Computed values

Hf₃N₂S₃ (space group P-62m, no. 189) was studied in PET-OMAD-S (machine-learned potential), where its formation energy equals -0.78 eV atom⁻¹. Within DFT (PBEsol), Al₂CuPd (space group P-3m1, no. 164) is found to have a formation energy of -0.32 eV atom⁻¹. In₂YSc₃N₆ (space group C2/m, no. 12) was studied in DFT (PBE) (remark: doubtful: it includes the strain energy of another functional's geometry), where its formation energy equals -1.09 eV atom⁻¹. Within PET-OMat-S (machine-learned potential), TaW2MoSe8 (space group P-6m2) (remark: doubtful: it includes the strain energy of another functional's geometry) is found to have a formation energy of -0.61 eV atom⁻¹. Within r2SCAN meta-GGA, ZrTi3O8 (space group Cm) (remark: doubtful: it includes the strain energy of another functional's geometry) is found to have a formation energy of -3.43 eV atom⁻¹. SnHgMg₆ (space group P4/mmm, no. 123) was studied in SevenNet-0 (machine-learned potential), where its formation energy equals -0.13 eV atom⁻¹. Within optB86b-vdW, ordered PtS₀.₆Se₁.₄ (space group Cm, no. 8) (remark: doubtful: it includes the strain energy of another functional's geometry) is found to have a formation energy of -0.40 eV atom⁻¹. ordered ScGa₀.₅Al₀.₅S₃ (space group R3, no. 146) was studied in DFT (PBE), where its formation energy equals -1.27 eV atom⁻¹. Sn₂Ge₅S₇ (space group C2/m, no. 12) was studied in DFT (PBEsol), where its formation energy equals -0.33 eV atom⁻¹. SnTi₃O₈ (space group Immm, no. 71) was studied in DFT (PBEsol), where its formation energy equals -2.74 eV atom⁻¹. Pb₃Se₂Te (space group P-3m1, no. 164) was studied in PET-OMat-S (machine-learned potential), where its formation energy equals -0.51 eV atom⁻¹. Within DFT (PBEsol), B3P2Sb (space group Imm2) (remark: doubtful: it includes the strain energy of another functional's geometry) is found to have a formation energy of -0.10 eV atom⁻¹.